Simulation summary

crystal & system & method & Hirshfeld charge on the Zr atom [e] & Hirshfeld spin population on the Zr atom \\
\hline
gaseous ZrH(vinyl)3⁺ & doublet, rearranged, cation of: hydridotrivinylzirconium & ωB97X-D3(BJ) & 0.71 & 0.35 \\